Computed values

| Crystal | Space group | System | Method | Remark | Result |
|---|---|---|---|---|---|
| clean GaAs(111)A-(2×2) surface | - | reaction Si2H6(g) → SiH3* + SiH3* (dissociative adsorption; SiH3 goes to the Ga atom and SiH3 to the As atom) at two bonded surface atoms (bare Ga and bare As), surface cell area 1.66 nm² | HSE06-D3(BJ)//r2SCAN+rVV10 | not checked against measurements | adsorption energy before reaction (negative if bound) -0.58 eV; reaction energy (from the separated reactants to the product) -0.57 eV |
| amorphous oxide of In and Ga in the atomic ratio 3:1 | - | O atom (bonded to 3 In; 3.73 Å from the defect) at an O vacancy (charge +2; the missing O was bonded to 3 In and 1 Ga; nearest metals In at 2.2 Å, Ga at 2.2 Å, In at 2.3 Å, In at 2.5 Å and In at 3.3 Å) | HSE06 on r2SCAN geometries | such values missed their lab check; a learned potential made the glass; the structure isn't a minimum in HSE06 | quadrupole coupling C_Q of ¹⁷O 4.18 MHz |
| monoclinic HfO₂(010) slab contacted on both sides by TiN(001), with a surplus of 3.7 O atoms nm⁻² | - | Si on Hf's site (3.6 Å into the monoclinic HfO2(010) from the electrode's outer plane; nearest its centre are Si at 0.0 Å, O at 1.6 Å and O at 1.6 Å) in a stack | PBEsol on r2SCAN geometries | atoms' shifts narrowly missed their lab check; one small model of the interface; includes a wider rearrangement of the stack | initial-state Hf 4f binding-energy shift caused by the defect (one atom 3.1 Å from the defect's centre) 0.09 eV; initial-state O 1s binding-energy shift caused by the defect (one atom 3.3 Å from the defect's centre) 0.03 eV; initial-state Hf 4f binding-energy shift caused by the defect (one atom 3.4 Å from the defect's centre) 0.21 eV; initial-state O 1s binding-energy shift caused by the defect (one atom 3.4 Å from the defect's centre) 0.06 eV; initial-state Ti 2p binding-energy shift caused by the defect (one atom 3.5 Å from the defect's centre) 0.39 eV; initial-state Hf 4f binding-energy shift caused by the defect (one atom 3.5 Å from the defect's centre, the lower in value of 2 sorts there) -0.05 eV |
| fluorinated wurtzite ZnO(0001), with 5.6 bridging F per nm² | - | C atom (in C2H3O2; bonded to 2 O and C) of reacted acetic acid (split into C2H3O2 (on Zn) and H (on F)), 0.92 nm⁻² coverage | r2SCAN ΔSCF on r2SCAN+rVV10 geometries | not checked against measurements; the slab has an unscreened polarization field; other products may be lower; less sure, as electrons probably drifted into a level that the hole pulls down | core-level C 1s binding-energy shift (relative to C bonded to 2 O and C in gaseous AcOH) -1.36 eV; final-state (screening) part of the C 1s shift (relative to C bonded to 2 O and C in gaseous AcOH) -2.07 eV |
| Al₂O₃/As-terminated In₀.₅Ga₀.₅As(001) | - | Ga atom (bonded to 1 O at 1.81 Å and 3 As at 2.55 to 2.65 Å; bonded to the added O; 2.0 Å into the In0.5Ga0.5As from the interface) at an As dangling bond (backed by one Al, one Ga and one In) with O in place of the As (charge 0; 0.7 Å into the In0.5Ga0.5As from the interface) in a stack | HSE06 ΔSCF | atoms' shifts narrowly missed their lab check; one small model of the interface; the alloy is an ordered stand-in | core-level Ga 2p binding-energy shift (relative to the mean line inside the In0.5Ga0.5As without the defect) 0.36 eV |
| amorphous oxide of In and Zn in the atomic ratio 1:5 | - | O atom (neighbours Zn at 1.93 Å (which has 4 O), Zn at 2.04 Å (4 O), Zn at 2.07 Å (4 O), In at 2.18 Å (5 O)), undefected host, quenched structure no. 3, broadening width 1 eV, energies corrected to reproduce the experimental peak in ZnO | r2SCAN with a full core hole | such values missed their lab check; a learned potential made the glass | onset of the O K-edge absorption (where the cross-section reaches 0.25 Mb) 531.39 eV; centroid of the O K-edge absorption (over 528 to 548 eV) 538.60 eV; peak energy of the O K-edge absorption (1st of 5 peaks) 532.8 eV; peak energy of the O K-edge absorption (2nd of 5 peaks) 537.4 eV; peak energy of the O K-edge absorption (3rd of 5 peaks) 541.1 eV; peak energy of the O K-edge absorption (4th of 5 peaks) 543.2 eV |
| argutite (GeO₂) | - | W replacing Ge (WGe), overall spin moment 1 μB when the defect charge is +1, 2 μB when it is 0 | HISS | this method missed its lab check | transition level above valence band (+1/0) 3.85 eV; transition level below conduction band (+1/0) 1.19 eV |
| WSi2 | I4/mmm | Re migration by the vacancy mechanism, on W's site, paired with a vacancy of W | r²SCAN | a structure wasn't relaxed in its final electronic state | Bader charge of Re (in the lowest state) -0.68 e; magnetic moment of Re (in the lowest state) 0 μB; relaxation volume (in the lowest state) -4.4 Å³; shortest Re-Si distance (in the lowest state) 2.59 Å; shortest Re-W distance (in the lowest state) 3.19 Å |
| rhombohedral Bi₂Se₃ | - | Ar interstitial (Arᵢ), under the most favourable growth conditions for the dopant, Δμ_Ar = 0 eV relative to the elemental phase | r2SCAN+rVV10 with HSE06 band edges | a lower state may be missing; the guest may have taken a host atom's site; not converged with the cell's size; not checked against measurements | formation energy with Fermi level at valence band top (charge +2) 2.01 eV |
| amorphous oxide of Ga and Zn in the atomic ratio 1:1 | - | Zn atom (bonded to 4 O; 3.33 Å from the defect) at interstitial H (charge -1; as a hydroxyl; nearest metals Zn at 2.4 Å, Ga at 2.4 Å, Zn at 2.4 Å, Zn at 2.6 Å and Ga at 3.2 Å) | HSE06 on r2SCAN geometries | such values missed their lab check; a learned potential made the glass; metals trap two of the electrons; includes a lasting rearrangement of the glass; the sign means little, as η is near 1 | quadrupole coupling C_Q of ⁶⁷Zn -23.3 MHz |
| rhombohedral AlLaO₃ | R3̄c, no. 167 | interstitial Zn diffusion, path: the lowest for long-range travel, charge +2 | r²SCAN | rough, as the host's stress is far from linear; not checked against measurements | migration barrier at a hydrostatic volume change of -1.5% 1.199 eV; migration barrier at a hydrostatic volume change of +1.5% 1.057 eV; migration barrier at +2% biaxial strain in the (001) plane 0.708 eV |
| GaN(101̄0) (one NH₂ per top Ga, one H per top N) after HCl adsorption of 8.1 nm⁻² | - | reaction HCl(g) → HCl(surface, split or whole), surface unit cell of 0.99 nm² | r2SCAN+rVV10 | not checked against measurements | mean reaction energy (from zero up to this coverage) -1.48 eV; mean reaction energy (from 6.1 per nm² up to this coverage) -1.35 eV |